Calculated properties

We ran HSE06 on r2SCAN geometries on an O atom (bonded to 3 In and 1 Ga; 3.28 Å from the defect) at interstitial H (charge +1; as a hydroxyl; nearest metals Ga at 2.3 Å, Ga at 2.5 Å, In at 3.2 Å, Ga at 3.4 Å and In at 3.5 Å) in amorphous InGaZnO₄ quenched at 270 K/ps (remark: such values missed their lab check; a learned potential made the glass; includes a lasting rearrangement of the glass) and found that its ¹⁷O quadrupole coupling constant (C_Q) is 2.65 MHz.